{"compound": "GdCo2Ge2", "space_group": "No. 139", "method": "DFT-LDA", "N(E) within ~0.4 eV of E_F [states/eV per atom]": 0.798, "maximum local spin moment [Bohr magnetons]": 6.918}
{"compound": "GdAg2In", "space_group": "No. 221", "method": "PET-OMat-S (machine-learned potential)", "polycrystalline shear modulus in the Voigt-Reuss-Hill approximation [GPa]": 14.84, "Young's modulus E in the Hill approximation [GPa]": 41.37, "largest normal-mode wavenumber at the simulation cell's Brillouin-zone center [1/cm]": 124.6, "energy relative to the ordered Fm-3m structure [meV atom⁻¹]": 124.2, "Poisson's ratio (Hill)": 0.394, "longitudinal sound velocity v_l (polycrystalline) [km/s]": 3.084}
{"compound": "In2Cu2Hf2Se5S", "space_group": "Pm", "system": "+3% uniaxial strain along [100]", "method": "DFT (PBEsol)", "elastic strain energy [meV atom⁻¹]": 2.152, "uniaxial normal stress (compression negative) [GPa]": 1.062}
{"compound": "WSbBi", "space_group": "No. 12", "method": "r2SCAN+rVV10", "volume [A^3/atom]": 25}
{"compound": "BiAsSb2S3Te3", "space_group": "No. 6", "method": "rev-vdW-DF2", "reflectivity at 589 nm [%]": 64.84, "589 nm refractive index": 5.074, "k at 589 nm": 4.564, "193 nm refractive index": 1.193, "k at 193 nm": 1.440}
{"compound": "MgSrCaFeO6", "space_group": "No. 216", "method": "DFT (r2SCAN)", "N(E) within ~0.2 eV of E_F [states/eV per atom]": 0.308, "spin polarization near E_F [%]": -99.85, "maximum local spin moment [Bohr magnetons]": 2.380}
{"compound": "CO2", "space_group": "No. 136", "system": "at 2 GPa", "method": "rVV10", "frequency of the lowest Γ-point optical mode (negative values denote imaginary frequencies) [1/cm]": 127.5}
{"compound": "ScCd2TaO6", "space_group": "No. 123", "method": "MACE-MPA-0 (machine-learned potential)", "E_f [eV atom⁻¹]": -2.3}
{"compound": "TlNiAlF6", "space_group": "No. 149", "system": "+3.6% biaxial strain in the (0001) plane", "method": "PBEsol+U", "net magnetization [μ_B/atom]": 0.2}
{"compound": "C14H24N2NiO15P4", "space_group": "No. 15", "system": "+1% biaxial strain in the (001) plane", "method": "r2SCAN+rVV10", "net magnetization [μ_B/atom]": 0.0}
{"compound": "Ni2Se3", "space_group": "R-3", "method": "LAK", "N(E) within ~0.2 eV of E_F [states/eV per atom]": 0.572}
{"compound": "Co2Pt3", "space_group": "C2/m", "system": "on the lattice of Co2Ni3", "method": "AM05", "net magnetization [μ_B/atom]": 0.5}
{"compound": "Nb6AlPb", "space_group": "Pm-3", "method": "PET-OMAD-S (machine-learned potential)", "bulk modulus K [GPa]": 145}
{"compound": "Lu2YAlO6", "space_group": "No. 148", "method": "MS2", "remark": "doubtful", "hole eff. mass (directional harmonic avg.) [m0]": 2.042}
{"compound": "KInBr3", "space_group": "No. 146", "method": "DFT (PBEsol)", "bulk modulus K [GPa]": 17}
{"compound": "LaAuIn5", "space_group": "No. 123", "method": "hybrid DFT (HSE06)", "E_f [eV atom⁻¹]": -0.4}
{"compound": "Ni5InAs", "space_group": "No. 123", "method": "LAK", "remark": "doubtful: it includes the strain energy of another functional's geometry", "E_f [eV atom⁻¹]": -0.1}
{"compound": "BePb3S4", "space_group": "No. 215", "method": "vdW-DF2", "remark": "doubtful: the cell is unstable against strain in DFT", "C11 [GPa]": 48.35, "C12 [GPa]": 37.04, "C44 [GPa]": -27.35}
{"compound": "Ta2WMoN4", "space_group": "No. 156", "method": "hybrid DFT (HSE06)", "remark": "doubtful: it includes the strain energy of another functional's geometry", "E_f [eV atom⁻¹]": -0.8}
{"compound": "WReS2Te2", "space_group": "No. 8", "system": "at 6 GPa", "method": "HSE06+D3(BJ)", "volume [A^3/atom]": 18}
{"compound": "Rb2Ag2HfSe4", "space_group": "C222", "method": "revTPSS", "median optical transition energy E_med [eV]": 5.292}
{"compound": "IrPtRh4Ni2Al8", "space_group": "Imm2", "system": "-4.5% uniaxial strain along [001]", "method": "DFT (r2SCAN)", "N(E) within ~0.4 eV of E_F [states/eV per atom]": 0.346, "uniaxial normal stress (compression negative) [GPa]": -0.397}
{"compound": "Mg2Pb3S3Se2", "space_group": "Imm2", "system": "+2% biaxial strain in the (001) plane", "method": "DFT (PBEsol)", "volume [A^3/atom]": 24}
{"compound": "InGaZnO4", "space_group": "R3m", "system": "+1.5% biaxial strain in the (10-10) plane", "method": "PET-MAD-S 1.6 (machine-learned potential)", "volume [A^3/atom]": 12}
{"compound": "VNi", "space_group": "No. 221", "method": "hybrid DFT (HSE06)", "N(E) within ~0.2 eV of E_F [states/eV per atom]": 0.388, "spin polarization near E_F [%]": 95.05, "maximum local spin moment [Bohr magnetons]": 1.799}
{"compound": "Ga2B2N3As", "space_group": "No. 156", "system": "at 4 GPa", "method": "r2SCAN+rVV10", "volume [A^3/atom]": 12}
{"compound": "TaFe2B", "space_group": "No. 63", "method": "hybrid DFT (HSE06)", "remark": "doubtful", "E_f [eV atom⁻¹]": -0.3}
{"compound": "TiPtSe4", "space_group": "No. 10", "system": "on the lattice of TiPtS4", "method": "vdW-DF-C09", "N(E) within ~0.2 eV of E_F [states/eV per atom]": 0.302}
{"compound": "AuHO", "space_group": "No. 2", "method": "HSE06+D3(BJ)", "computed bandgap [eV]": 0.0}
{"compound": "LiNaAl2Se4", "space_group": "No. 121", "method": "hybrid DFT (HSE06)", "computed direct gap E_g,dir [eV]": 3.002, "hole eff. mass (directional harmonic avg.) [m0]": 1.137}
{"compound": "CaSnN2", "space_group": "No. 59", "method": "DFT (r2SCAN)", "mass density [g/cm3]": 5.061, "mean nearest-neighbour distance [Å]": 2.118, "lattice parameter a [Å]": 3.586, "lattice parameter b [Å]": 4.129, "lattice parameter c [Å]": 8.278, "average nearest-neighbor distance at the 5-coordinate Sn site [Å]": 2.133}
{"compound": "CTe2", "space_group": "No. 64", "system": "at 4 GPa", "method": "rVV10", "remark": "doubtful", "Poisson's ratio (Hill)": 0.279}